First-principles data

In2SnSe [P-3m1, #164], (0001) facet by r2SCAN+rVV10 → surface energy 0.30 J/m²
Ag16Cd7SnSi8S32 [Cm, #8], (100) facet by r2SCAN meta-GGA → surface energy 0.22 J/m²
LaMg6Zn4 [P-6m2, #187], (10-10) facet by r2SCAN meta-GGA → surface energy 0.96 J/m²
Y2Co3Si [R-3m, #166], (20-25) facet by r2SCAN meta-GGA → surface energy 1.39 J/m²
Ti2W [P-3m1, #164], (01-12) facet by r2SCAN meta-GGA → surface energy 2.32 J/m²
CaLaGa3OS6 [Cmm2, #35], (311) facet by r2SCAN meta-GGA → surface energy 0.70 J/m²
CO [Pnma], (201) surface by r2SCAN+rVV10 → surface energy 0.06 J/m²
Tb2CuAl [P4/mmm, #123], (103) facet by r2SCAN meta-GGA (remark: perhaps lowered by a distortion) → surface energy 1.31 J/m²